We ran r²SCAN+rVV10 on the (101) face of As2SeS2 [P21/c, monoclinic] (terminated by a half layer of As2S2, with AsSeS beneath) and found that its E_surf is 0.41 J/m^2. When the (100) face of copper(II) orthoarsenate (Cu3(AsO4)2) [P-1, triclinic] (terminated by a half layer of Cu, with O, O, Cu, O and As beneath) is calculated with r2SCAN, the E_surf is 0.65 J/m^2. We ran r2SCAN on the (112) face of lanthanum platinum borocarbide (LaPt2B2C) [I4/mmm, tetragonal] (B-terminated, with LaPt2C beneath) and found that its E_surf is 1.10 J/m^2. We ran r2SCAN on the (010) face of intermetallic MgNi2Sn2 [Pmmn, orthorhombic] (MgNi2Sn2-terminated, with MgNi2Sn2 beneath) and found that its E_surf is 0.97 J/m^2. When the (111) face of antifluorite dipotassium telluride (K-terminated, with Te beneath) is calculated with r²SCAN+rVV10, the E_surf is 0.21 J/m^2. We ran r2SCAN on the (111) surface of Na2RuO3 [C2/c] (ending in O over O) and found that its E_surf is 1.16 J/m^2. When the (110) face of ZnMnSi2O6 [C2/c, monoclinic] (O-terminated, with Mn beneath) is calculated with r²SCAN+U, the E_surf is 0.91 J/m^2. We ran r2SCAN on the (131) surface of LaPdSnGe [Cmcm] (ending in Pd over LaSn) and found that its E_surf is 0.88 J/m^2. When the (001) face of intermetallic SmPdSn [Pnma, orthorhombic] (PdSn-terminated, with Sm beneath) is calculated with r2SCAN, the E_surf is 1.36 J/m^2. We ran r²SCAN+rVV10 on the (010) face of Ag2FeSnSe4 (silver iron tin selenide) [Pmn21, orthorhombic] (terminated by 2 Se, with 2 Ag beneath) and found that its E_surf is 0.28 J/m^2. When the (110) face of half-Heusler TbNiSb (TbNiSb-terminated, with TbNiSb beneath) is calculated with r2SCAN, the E_surf is 1.37 J/m^2. We ran r²SCAN+U on the (11-20) face of hexagonal dipotassium hexafluoromanganate (terminated by 2 F, with K2MnF2 beneath) and found that its E_surf is 0.29 J/m^2. We ran r²SCAN+rVV10 on the (201) face of BiSbS3 [Pnma, orthorhombic] (S-terminated, with Bi beneath) and found that its E_surf is 0.35 J/m^2. We ran r2SCAN on the (010) face of SnB4S7 [Pmn21, orthorhombic] (Sn-terminated, with B2S2 beneath) and found that its E_surf is 0.35 J/m^2. When the (100) face of intermetallic Sc5TiZn6 [Cmmm, orthorhombic] (Sc5TiZn6-terminated, with Sc5TiZn6 beneath) is calculated with r2SCAN, the E_surf is 1.42 J/m^2. We ran r2SCAN on the (10-10) surface of AgZnScF6 [P-31c] (ending in Zn (out of ZnSc) over half a plane of F, half a plane of F, Sc (out of ZnSc) and Ag2F4) and found that its E_surf is 0.58 J/m^2. When the (10-10) surface of NiAs-type CrSb [P63/mmc] (ending in Sb over 2 Cr) is calculated with r2SCAN, the E_surf is 1.11 J/m^2. When the (10-10) surface of Zr [P63/mmc] (ending in Zr over 2 Zr) is calculated with r2SCAN, the E_surf is 1.72 J/m^2. Experiment gives Zr (α (hcp), P63/mmc) a mean surface energy of 1.9 J/m². We ran r2SCAN on the (001) face of intermetallic BaPd [Cmcm, orthorhombic] (BaPd-terminated, with BaPd beneath) and found that its E_surf is 0.61 J/m^2. We ran r2SCAN on the (10-10) face of intermetallic Th7Ir3 [P63mc, hexagonal] (Th-terminated, with 2 Th beneath) and found that its E_surf is 1.20 J/m^2. When the (10-1) surface of Sr2Cu(BO3)2 [P21/c] (ending in O (out of BO) over Sr, B (out of BO) and O) is calculated with r2SCAN, the E_surf is 0.90 J/m^2. We ran r2SCAN on the (10-10) surface of BaBPO5 [P3221] (ending in half a plane of O over half a plane of O and BaP) and found that its E_surf is 0.55 J/m^2. When the (011) face of K2CdSb(SH)S3 [P-1, triclinic] (K-terminated, with SH and S beneath) is calculated with r²SCAN+rVV10, the E_surf is 0.34 J/m^2. We ran r2SCAN on the (110) face of filled β-Mn-type Mo3Pd2N (terminated by 2 Mo, with 2 Pd beneath) and found that its E_surf is 2.61 J/m^2. When the (110) face of pyrite-type platinum diarsenide (As-terminated, with Pt2As2 beneath) is calculated with r2SCAN, the E_surf is 1.53 J/m^2. When the (011) face of MnP-type nickel monogermanide (Ge-terminated, with Ni beneath) is calculated with r2SCAN, the E_surf is 1.32 J/m^2. We ran r2SCAN on the (110) surface of half-Heusler MgAuSn [F-43m] (ending in MgAuSn over MgAuSn) and found that its E_surf is 0.90 J/m^2. When the (110) face of Ca3Ga2As4 (calcium gallium arsenide) [Pnnm, orthorhombic] (As-terminated, with Ga, Ca and As beneath) is calculated with r2SCAN, the E_surf is 0.67 J/m^2. We ran r2SCAN on the (100) face of intermetallic Mg8IrAu2 [C2/m, monoclinic] (MgAu-terminated, with Mg beneath) and found that its E_surf is 1.01 J/m^2. When the (001) face of Pd5AlGe (palladium aluminum germanide) [P4/mmm, tetragonal] (terminated by a half layer of Ge, with 2 Pd beneath) is calculated with r2SCAN, the E_surf is 1.70 J/m^2. We ran r²SCAN+U on the (210) surface of KCrV2O7 [P2/c] (ending in O over O and O) and found that its E_surf is 0.73 J/m^2. When the (310) face of BaPt4Si4 (barium platinum silicide) [I4/m, tetragonal] (Si-terminated, with Pt beneath) is calculated with r2SCAN, the E_surf is 1.10 J/m^2.